Simulation summary

CoPt<sub>3</sub> [Pm-3m, no. 221], uniaxial strain ∥ [110]: +1.5%, transverse dimensions constant; PBEsol; computed band gap 0.00 eV